Simulation summary

monoclinic SnBr4·5H2O in C2/c / r2SCAN+rVV10 / C11: 28.8 GPa / C12: 10.2 GPa / C13: 12.2 GPa / C22: 31.8 GPa / C23: 9.6 GPa / C33: 39.5 GPa
hexagonal Al5V in P6322 / r²SCAN / C11: 192 GPa / C12: 62.3 GPa / C13: 54.9 GPa / C33: 209 GPa / C44: 81.2 GPa
orthorhombic InCo2Hf2 in Immm / r²SCAN / C11: 211 GPa / C12: 107 GPa / C13: 117 GPa / C22: 231 GPa / C23: 90.6 GPa / C33: 201 GPa
monoclinic CaBaSiO4 in P21/m / r²SCAN / C46: -5.3 GPa